First-principles data

[PBE+D3(BJ)] AgIn2Sn2 (space group I4mm), -2.25% biaxial strain in the (001) plane: volume = 25 Å³/atom
[PBE] Cs₃LaI₃Br₃ (space group R3m, rhombohedral), 1 GPa: volume = 52 Å³/atom
[PBE] Sn3STe2 (space group I4/mmm): volume = 30 Å³/atom
[PBEsol] LaNi₂Sn₂ (space group I4/mmm, tetragonal), 2 GPa: volume = 20 Å³/atom
[PET-OMAD-S (machine-learned potential)] TaWC₂ (space group Pmm2, orthorhombic), -1% (001) biaxial strain: volume = 11 Å³/atom
[SevenNet-l3i5 (machine-learned potential)] Ba2BiTaO6 (space group C2/m): volume = 16 Å³/atom
[GFN1-xTB (tight binding)] Co₄GeSi₃ (space group R3, rhombohedral), +2% (101̄0) biaxial strain: volume = 12 Å³/atom
[r2SCAN] TiTaAl₄ (space group Amm2, orthorhombic): volume = 16 Å³/atom